optB86b-vdW on r²SCAN geometries predicts that Bi migration by the vacancy mechanism in ZrN (space group Fm-3m) (on Zr's site, paired with a vacancy of Zr) (remark: not checked against measurements) has an impurity–vacancy binding energy (positive if attractive) of 0.30 eV. optB86b-vdW on r²SCAN geometries predicts that Mo migration by the vacancy mechanism in IrAl (space group Pm-3m) (on Ir's site, paired with a vacancy of Ir) (remark: not checked against measurements; may not be converged with the cell's size; a structure wasn't relaxed in its final electronic state) has an impurity–vacancy binding energy (positive if attractive) of -0.32 eV.